Al₂SbAs (P4̄m2, #115), barium incorporated on the aluminum sublattice, chemically ordered alloy by DD-RSH-CAM -> shortest Ba–Sb bond length, q = +1 3.13 angstrom, magnitude of the Ba displacement from its lattice site for defect charge +1 1.12 angstrom, shortest Ba–As bond length, q = 0 3.02 angstrom, magnitude of the Ba displacement from its lattice site for defect charge 0 0.82 angstrom, shortest Ba–As bond length, q = -1 3.01 angstrom, magnitude of the Ba displacement from its lattice site for defect charge -1 0.90 angstrom